DFT results

We ran r2SCAN on a V_Li[0] center in MnLi2I5 (Cm, #8) (32-atom supercell, referenced to the pure elements) and found that its defect formation energy is 3.4 eV.
When a neutral Ni vacancy (next to 6 Al and 6 Ni) in Ni2CuAl4 (R3m) (28-atom cell) is calculated with LDA, the density of states within about 0.4 eV of the Fermi level is 0.485 states/eV per atom.
When RhCoAs2P2 (Pc, #7) is calculated with PBEsol, the onset of strong absorption (10 per μm) is 0.977 eV, the reflectance at 589 nm is 51.04 %, the refractive index at 589 nm is 5.320, the refractive index at 193 nm is 1.390 and the extinction coefficient at 193 nm is 2.480.
We ran PBEsol on a neutral O vacancy (site 4 of 4) in YTiSi2O7 (C2) (33-atom cell) and found that its net spin moment of the cell is 3 μB and its largest spin moment on one atom is 0.722 μB.